Calculated properties

HISS gives carbon substituting for oxygen together with added fluorine near the amorphous SiO2/amorphous InGaZnO4 interface (1.7 Å from interface 1 on the amorphous InGaZnO4 side) (remark: one site in one model; includes a wider rearrangement of the stack; an unsure charge correction; its depth differs with its charge; not checked against measurements) a passivation reaction energy (negative if exothermic) exchanging atoms with F2 molecules (Fermi level at mid-gap of amorphous InGaZnO4) of -1.76 eV and a passivation reaction energy (negative if exothermic) from HF, releasing 1/2 H2 (Fermi level at mid-gap of amorphous InGaZnO4) of 1.28 eV.

HISS gives O vacancy decorated with 2 F atoms near the amorphous HfO2/amorphous SiO2 interface (5.5 Å from interface 1 on the amorphous HfO2 side) (remark: one site in one model; a lower structure may be missing; not checked against measurements) a passivation reaction energy (negative if exothermic) exchanging atoms with F2 molecules (Fermi level at mid-gap of amorphous HfO2) of -8.35 eV and a passivation reaction energy (negative if exothermic) from 2 HF, releasing H2 (Fermi level at mid-gap of amorphous HfO2) of -2.26 eV.